## orthorhombic ordered PtGe0.5Si0.5 (space group Pmn2_1, no. 31), (010) in-plane biaxial strain of -0.5%
DFT-PBEsol results
DOS near E_F (about ±0.2 eV): 0.242 states/eV per atom

## orthorhombic Zr3Ta3Sn4 (space group Amm2, no. 38)
DFT-PBE results
DOS near E_F (about ±0.2 eV): 0.415 states/eV per atom

## cubic FeSiAs (space group F-43m, no. 216)
DFT-r2SCAN results
DOS near E_F (about ±0.2 eV): 0.635 states/eV per atom
Fermi-surface average of v_F: 4.189 10⁵ m/s

## hexagonal TiCoSi (space group P-62m, no. 189), (0001) in-plane biaxial strain of -4.5%
DFT-PBEsol results
DOS near E_F (about ±0.2 eV): 0.542 states/eV per atom
strain energy per atom: 60.27 meV/atom
mean biaxial stress (tension positive): -17.95 GPa

## tetragonal PdAg3 (space group I4/mmm, no. 139), under uniaxial strain of +3% in the [001] direction, other dimensions fixed
DFT-PBEsol results
DOS near E_F (about ±0.2 eV): 0.308 states/eV per atom
Fermi-surface average of v_F: 9.617 10⁵ m/s

## hexagonal LiMgPt4 (space group P-6, no. 174), (0001) in-plane biaxial strain of +1.2%
DFT-PBE results
DOS near E_F (about ±0.2 eV): 0.509 states/eV per atom
strain energy per atom: 4.649 meV/atom
mean biaxial stress (tension positive): 3.748 GPa

## hexagonal CrNbSe4 (space group P-6m2, no. 187)
DFT-PBE results
remark: doubtful
DOS near E_F (about ±0.2 eV): 0.526 states/eV per atom

## monoclinic TiNb3 (space group P2/m, no. 10), lattice parameters set to HfNb3 values
DFT-PBE results
DOS near E_F (about ±0.2 eV): 1.633 states/eV per atom

## tetragonal RuRhAl2 (space group P4/mmm, no. 123)
r2SCAN+rVV10 results
DOS near E_F (about ±0.2 eV): 0.345 states/eV per atom
Fermi-surface average of v_F: 6.687 10⁵ m/s

## ScCd (space group Pm-3m), on the lattice of AuCd
DFT (LDA) results
DOS near E_F (about ±0.2 eV): 1.266 states/eV per atom
Fermi-surface average of v_F: 2.697 10⁵ m/s

## hexagonal Zr6FeTe2 (space group P-62m, no. 189), under biaxial strain of +3% in the (0001) plane, other dimensions fixed
vdW-DF-C09 results
DOS near E_F (about ±0.2 eV): 0.778 states/eV per atom

## cubic lanthanum titanium trioxide, lattice parameters set to InTiO3 values
DFT-PBE results
DOS near E_F (about ±0.2 eV): 0.408 states/eV per atom

## cubic InWO3 (space group Pm-3m, no. 221), uniaxially strained by +0.75% along [001]
LAK results
remark: doubtful
DOS near E_F (about ±0.2 eV): 0.236 states/eV per atom

## monoclinic ordered PtGe0.25Si0.75 (space group Pm, no. 6), uniaxially strained by +1.2% along [100]
DFT-PBEsol results
DOS near E_F (about ±0.2 eV): 0.240 states/eV per atom
strain energy per atom: 1.175 meV/atom
uniaxial stress (tension positive): 2.042 GPa

## trigonal ordered Ta0.75Nb0.25P (space group P3m1, no. 156)
DFT-PBE results
remark: doubtful
DOS near E_F (about ±0.2 eV): 0.423 states/eV per atom

## AgAlOSe (space group Pmm2), at 2 GPa
PBE+D3(BJ) results
DOS near E_F (about ±0.2 eV): 0.319 states/eV per atom
Fermi-surface average of v_F: 4.833 10⁵ m/s